Computed values

With DFT-PBEsol, we obtain for CuLaS2 (P2_1/c) (at a pressure of 8 GPa) a harmonic mean of the directional hole effective masses of 0.400 mₑ.